1. undercoordinated Si site (three C neighbors, one dangling bond) to which S has been added near the boundary between SiO2 and the polar planes of 4H-SiC, 0.8 Å into the 4H-SiC from its (0001) silicon-face interface with SiO2 (interface 1): HISS (remark: one site in one model; the site was built around H, so may be tight; a lower structure may be missing; the passivant also bonds to other atoms; not checked against measurements) passivation reaction energy (negative if exothermic) exchanging atoms with orthorhombic S8 (Fermi level at mid-gap of 4H-SiC) 0.33 eV, passivation reaction energy (negative if exothermic) from H2S, releasing H2 (Fermi level at mid-gap of 4H-SiC) 0.82 eV